vdW-DF2 predicts that TaScLi₂ (Pmm2) (remark: doubtful: the average over energy may be far from the value at the Fermi level itself, and can even change the other way) has an average DOS within approximately ±0.2 eV of the Fermi level of 0.916 states/eV per atom.
In experiments on unstrained GeO2 (C4 (rutile) type, P42/mnm), a = 4.4, c = 2.87 Å. In experiments on unstrained GeO2 (α, tetragonal, P42/mnm), the density is 6.239 g/cm³ (293 K). DFT (PBEsol) gives rutile GeO₂ (P4₂/mnm) (+0.75% uniaxial strain along [001]) a cell length a of 4.414 Å, a c-axis lattice parameter of 2.909 Å, a density of 6.131 g cm⁻³, an average distance from each atom to its closest neighbor of 1.892 Å, a distance from oxygen to the closest atom in its first coordination shell of 1.892 Å and a d_max from O to its first coordination shell of 1.911 Å.
DFT (PBEsol) predicts that Pd6GeSi2 (P-62m) (+2% biaxial strain in the (0001) plane) has an average DOS within approximately ±0.2 eV of the Fermi level of 0.207 states/eV per atom and an average in-plane stress (σ_xx + σ_yy)/2 (tensile > 0) of 1.729 GPa.
DFT (PBE) predicts that Ag₂Na₃Cl₅ (C2/m) (+0.75% uniaxial strain along [001]) has a cell length a of 13.12 Å, a b lattice parameter of 4.017 Å, a c-axis lattice parameter of 9.864 Å, a density of 3.392 g cm⁻³, an average distance from each atom to its closest neighbor of 2.817 Å and a distance from silver to the closest atom in its first coordination shell of 2.816 Å.
SevenNet-l3i5 (machine-learned potential) gives Cd₄Hg₂Se₅Te (P3m1) a ΔE_f of -0.5 eV atom⁻¹.
DFT (PBEsol) gives ordered Ge₀.₅Si₀.₅O₂ (P6̄m2) (at 2 GPa) a m_e* of 0.52 m_0.
WC gives HfWCr₂N₄ (P3m1) (remark: doubtful) an average DOS within approximately ±0.4 eV of the Fermi level of 0.524 states/eV per atom.
DFT (PBE) predicts that Sn₂CdMgO₆ (R3) (+1.5% biaxial strain in the (11-20) plane, other dimensions held) has an average distance from each atom to its closest neighbor of 2.107 Å, a distance from magnesium to the closest atom in its first coordination shell of 2.118 Å and a d_max from Mg to its first coordination shell of 2.291 Å.